First-principles data

* monoclinic zirconia (P2_1/c, No. 14), S_O center, q = 0, 3-fold coordinated O site, host O–Zr bond lengths 2.05–2.16 Å: r2SCAN meta-GGA average Bader charge of 2 Zr atoms 2.4 Å from the defect center 2.55 e, Bader charge of one Zr atom 2.6 Å from the defect center 2.59 e, Bader charge of one O atom 2.7 Å from the defect center (lower value of the 2 types at that distance) -1.36 e, O QTAIM charge (single atom, 2.7 Å from the defect centre, higher-valued of 2 site types there) -1.29 e, average Bader charge of 2 O atoms 2.8 Å from the defect center -1.33 e, Bader charge of one O atom 2.9 Å from the defect center -1.30 e
* HZO (Pc, No. 7), W_Hf-O_i pair, polar orthorhombic phase, alternating Hf/Zr (001) layers, charge state +2, O site coordinated by 2 Zr (2.04–2.16 Å) and 1 Hf (2.13 Å): r2SCAN meta-GGA Bader charge of one Zr atom 2.7 Å from the defect center 2.67 e, Bader charge of one Zr atom 2.9 Å from the defect center 2.67 e, Bader charge of one O atom 3.1 Å from the defect center -1.22 e, Bader charge of one O atom 3.2 Å from the defect center -1.31 e, Bader charge of one O atom 3.3 Å from the defect center (lower value of the 2 types at that distance) -1.34 e, O QTAIM charge (single atom, 3.3 Å from the defect centre, higher-valued of 2 site types there) -1.27 e
* α-quartz silica, C_Si-Zr_Si pair, charge 0, atom: Zr with 4 O at 1.93 to 1.97 Å, part of the defect: r2SCAN meta-GGA net Bader charge on Zr in the ground state 2.64 e